Computed values

At the r2SCAN meta-GGA level, scandium tantalate (I-4m2, no. 119) (remark: doubtful: it includes the strain energy of another functional's geometry) shows a ΔEf of -3.5 eV/atom.